Simulation summary

Compound  Space group  Case  Method  Separation of the zirconium–oxygen neighbours most extended by the load at 7.9% applied tensile strain [Å]  Separation of the zirconium–oxygen neighbours most extended by the load at 8.8% applied tensile strain [Å]  Separation of the zirconium–oxygen neighbours most extended by the load at 10% applied tensile strain [Å]
zirconium oxide (ZrO2)  Pca21  polar orthorhombic structure with a > c > b, pulled along [001], all other stress components relaxed to zero  r²SCAN  2.368  2.458  2.674